Calculated properties

CH2CNC* → CH2C* + CN* on Ir(111)
functional: harmonic transition-state theory on r2SCAN+rVV10//rev-vdW-DF2
remark: the same calculation in rev-vdW-DF2 missed its lab check on barriers
log10 of the forward rate constant in s⁻¹ (200 °C): 6.7
log10 of the forward rate constant in s⁻¹ (300 °C): 7.9
log10 of the forward rate constant in s⁻¹ (400 °C): 8.8
log10 of the backward rate constant in s⁻¹ (300 °C, per site at unit coverages): 1.9

decomposition of CH3OH* to CH2OH* + H* on the (10-15) surface of ruthenium precovered with ethylbenzene at 1.8 molecules per square nanometer, 1.69 nm² cell, PhEt: ethylbenzene
functional: harmonic transition-state theory on RPBE//rev-vdW-DF2
remark: the reactant is unbound in this method, so this means little
log10 of the forward rate constant in s⁻¹ (200 °C): 6.0
log10 of the forward rate constant in s⁻¹ (300 °C): 7.0
log10 of the forward rate constant in s⁻¹ (400 °C): 7.8

Mo(CH2CHCH2)(CO)2* → Mo(CO)2* + CH2CHCH2* on Mo(321)
functional: harmonic transition-state theory on RPBE//rev-vdW-DF2
remark: the barrier may be far too high, as the path may not begin at the reactant's lowest pose; DFT didn't follow the whole path
log10 of the forward rate constant in s⁻¹ (200 °C): 2.6
log10 of the forward rate constant in s⁻¹ (300 °C): 4.4
log10 of the forward rate constant in s⁻¹ (400 °C): 5.7
log10 of the backward rate constant in s⁻¹ (300 °C, per site at unit coverages): 1.8

the reaction CH3C(O)2CHC(CH3)O* → acac* + O* on Rh(111), acac: acetylacetonate
functional: harmonic transition-state theory on RPBE//rev-vdW-DF2
log10 of the forward rate constant in s⁻¹ (200 °C): 9.1
log10 of the forward rate constant in s⁻¹ (300 °C): 9.6
log10 of the forward rate constant in s⁻¹ (400 °C): 10.0
log10 of the backward rate constant in s⁻¹ (300 °C, per site at unit coverages): 3.6

surface dissociation step CH3C(CH)NCHCHNC(CH3)CH3* + * → CH3C(CH)NCHCHNC(CH2)CH3* + H* on Al/Ni-terminated NiAl(110)
functional: harmonic transition-state theory on RPBE//rev-vdW-DF2
log10 of the forward rate constant in s⁻¹ (200 °C): 0.4
log10 of the forward rate constant in s⁻¹ (300 °C): 2.5
log10 of the forward rate constant in s⁻¹ (400 °C): 4.0
log10 of the backward rate constant in s⁻¹ (300 °C, per site at unit coverages): 5.8

MoOCl3* dissociation to MoOCl2* and Cl* on the Mo/N termination of β-Mo2N(001)
functional: harmonic transition-state theory on r2SCAN+rVV10//rev-vdW-DF2
remark: the same calculation in rev-vdW-DF2 missed its lab check on barriers; may include the slab's own magnetism; it probably has a faster way to split
log10 of the forward rate constant in s⁻¹ (200 °C): 10.8
log10 of the forward rate constant in s⁻¹ (300 °C): 11.2
log10 of the forward rate constant in s⁻¹ (400 °C): 11.5
log10 of the backward rate constant in s⁻¹ (300 °C, per site at unit coverages): 12.1
log10 of the reaction probability per collision from the gas (300 °C): 0.0

the reaction MoCl5* + SiCl3* → MoCl4* + SiCl4* on Si-terminated tetragonal MoSi2(112)
functional: harmonic transition-state theory on rev-vdW-DF2
remark: this method missed its lab check on barriers; a lower path, on which other bonds change too, may exist; further bonds break past the saddle
log10 of the forward rate constant in s⁻¹ (200 °C, per site at unit coverages): -2.2
log10 of the forward rate constant in s⁻¹ (300 °C, per site at unit coverages): 0.4
log10 of the forward rate constant in s⁻¹ (400 °C, per site at unit coverages): 2.2
log10 of the backward rate constant in s⁻¹ (300 °C, per site at unit coverages): 7.6

surface reaction CH3NH_ads → CH3_ads + NH_ads on CoSi2(111), Si termination
functional: harmonic transition-state theory on optB88-vdW//rev-vdW-DF2
remark: the same calculation in rev-vdW-DF2 missed its lab check on barriers
log10 of the forward rate constant in s⁻¹ (200 °C): -10.4
log10 of the forward rate constant in s⁻¹ (300 °C): -6.1
log10 of the forward rate constant in s⁻¹ (400 °C): -3.1
log10 of the backward rate constant in s⁻¹ (300 °C, per site at unit coverages): -4.4

reaction (EtCp)* → cyclo[C(CHCH3)CHCHCHCH]* + H* on Ni/Si-terminated NiSi(111)
functional: harmonic transition-state theory on rev-vdW-DF2
remark: this method missed its lab check on barriers; the barrier may be too low, as DFT didn't follow the whole path
log10 of the forward rate constant in s⁻¹ (200 °C): 1.0
log10 of the forward rate constant in s⁻¹ (300 °C): 3.1
log10 of the forward rate constant in s⁻¹ (400 °C): 4.7
log10 of the backward rate constant in s⁻¹ (300 °C, per site at unit coverages): 2.9

dissociation of adsorbed WBr4 into adsorbed WBr3 and Br on W(110)
functional: harmonic transition-state theory on optB88-vdW//rev-vdW-DF2
remark: the same calculation in rev-vdW-DF2 missed its lab check on barriers; the barrier may be too low, as DFT didn't follow the whole path; a reactant or product has no intact minimum
log10 of the forward rate constant in s⁻¹ (200 °C): 11.0
log10 of the forward rate constant in s⁻¹ (300 °C): 11.2
log10 of the forward rate constant in s⁻¹ (400 °C): 11.4

reaction Al(N(CH3)2)(EtCp)* → Al(N(CH3)2)* + (EtCp)* on Al-terminated RuAl(100)
functional: harmonic transition-state theory on rev-vdW-DF2
remark: this method missed its lab check on barriers
log10 of the forward rate constant in s⁻¹ (200 °C): 6.9
log10 of the forward rate constant in s⁻¹ (300 °C): 7.9
log10 of the forward rate constant in s⁻¹ (400 °C): 8.6
log10 of the backward rate constant in s⁻¹ (300 °C, per site at unit coverages): 8.1

the reaction CH3CH2CH2CH3* → CH3CH2CH2CH2* + H* on Si-terminated C54-TiSi2(111)
functional: harmonic transition-state theory on optB88-vdW//rev-vdW-DF2
remark: the same calculation in rev-vdW-DF2 missed its lab check on barriers
log10 of the forward rate constant in s⁻¹ (200 °C): -3.5
log10 of the forward rate constant in s⁻¹ (300 °C): -0.9
log10 of the forward rate constant in s⁻¹ (400 °C): 0.9
log10 of the backward rate constant in s⁻¹ (300 °C, per site at unit coverages): 1.8
log10 of the reaction probability per collision from the gas (300 °C): -12.5

dissociation of adsorbed SiCl4 into adsorbed SiCl3 and an adsorbed Cl atom on Ni-terminated δ-Ni2Si(100) (axes b < a < c)
functional: harmonic transition-state theory on RPBE//rev-vdW-DF2
remark: the saddle is mainly another motion than the bond's breaking
log10 of the forward rate constant in s⁻¹ (200 °C): 7.3
log10 of the forward rate constant in s⁻¹ (300 °C): 8.2
log10 of the forward rate constant in s⁻¹ (400 °C): 8.8
log10 of the backward rate constant in s⁻¹ (300 °C, per site at unit coverages): -1.0
log10 of the reaction probability per collision from the gas (300 °C): -9.3

AlF* dissociation to Al* and F* on Al-terminated Al3Ta(110)
functional: harmonic transition-state theory on optB88-vdW//rev-vdW-DF2
remark: the same calculation in rev-vdW-DF2 missed its lab check on barriers
log10 of the forward rate constant in s⁻¹ (200 °C): 11.9
log10 of the forward rate constant in s⁻¹ (300 °C): 11.9
log10 of the forward rate constant in s⁻¹ (400 °C): 11.9
log10 of the backward rate constant in s⁻¹ (300 °C, per site at unit coverages): 10.6
log10 of the reaction probability per collision from the gas (300 °C): 0.0

surface reaction cyclo[CH(SiI)CHCHCHCH](ads) → cyclo[CH(Si)CHCHCHCH](ads) + I(ads) on MnP-type RhSi(011) (Si termination, b < a < c setting)
functional: harmonic transition-state theory on optB88-vdW//rev-vdW-DF2
remark: the same calculation in rev-vdW-DF2 missed its lab check on barriers; the saddle has no imaginary mode on a rigid slab
log10 of the forward rate constant in s⁻¹ (200 °C): 7.7
log10 of the forward rate constant in s⁻¹ (300 °C): 8.6
log10 of the forward rate constant in s⁻¹ (400 °C): 9.2
log10 of the backward rate constant in s⁻¹ (300 °C, per site at unit coverages): 11.0

surface step MoCl4* + SiI3* → MoCl3* + SiClI3* on the silicon-terminated (110) face of Mo3Si
functional: harmonic transition-state theory on RPBE//rev-vdW-DF2
log10 of the forward rate constant in s⁻¹ (200 °C, per site at unit coverages): 0.4
log10 of the forward rate constant in s⁻¹ (300 °C, per site at unit coverages): 2.6
log10 of the forward rate constant in s⁻¹ (400 °C, per site at unit coverages): 4.1
log10 of the backward rate constant in s⁻¹ (300 °C, per site at unit coverages): 1.3

elementary step CHCHC(CHC)CHC* + O* → CCHC(CHC)CHC* + OH* on Ni(111)
functional: harmonic transition-state theory on r2SCAN+rVV10//rev-vdW-DF2
remark: the same calculation in rev-vdW-DF2 missed its lab check on barriers
log10 of the forward rate constant in s⁻¹ (200 °C, per site at unit coverages): 1.2
log10 of the forward rate constant in s⁻¹ (300 °C, per site at unit coverages): 3.3
log10 of the forward rate constant in s⁻¹ (400 °C, per site at unit coverages): 4.8
log10 of the backward rate constant in s⁻¹ (300 °C, per site at unit coverages): 4.4

dissociation of adsorbed CF2C(O)CHC(CF)O into adsorbed CC(O)CHC(CF2)O and F on Cu(111)
functional: harmonic transition-state theory on optB88-vdW//rev-vdW-DF2
remark: the same calculation in rev-vdW-DF2 missed its lab check on barriers
log10 of the forward rate constant in s⁻¹ (200 °C): 7.5
log10 of the forward rate constant in s⁻¹ (300 °C): 8.6
log10 of the forward rate constant in s⁻¹ (400 °C): 9.4
log10 of the backward rate constant in s⁻¹ (300 °C, per site at unit coverages): 5.5

elementary step CH3CH2OH* + Cl* → CH3CH2O* + HCl* on Co(0001)
functional: harmonic transition-state theory on r2SCAN+rVV10//rev-vdW-DF2
remark: the same calculation in rev-vdW-DF2 missed its lab check on barriers
log10 of the forward rate constant in s⁻¹ (200 °C, per site at unit coverages): 2.0
log10 of the forward rate constant in s⁻¹ (300 °C, per site at unit coverages): 3.9
log10 of the forward rate constant in s⁻¹ (400 °C, per site at unit coverages): 5.2
log10 of the backward rate constant in s⁻¹ (300 °C, per site at unit coverages): 10.8

Ti(CH3CH(CH2)CH3)Br3(ad) → TiBr3(ad) + CH3CH(CH2)CH3(ad) on Al3Ti(110) (Al-terminated)
functional: harmonic transition-state theory on optB88-vdW//rev-vdW-DF2
remark: the same calculation in rev-vdW-DF2 missed its lab check on barriers
log10 of the forward rate constant in s⁻¹ (200 °C): 8.6
log10 of the forward rate constant in s⁻¹ (300 °C): 9.3
log10 of the forward rate constant in s⁻¹ (400 °C): 9.9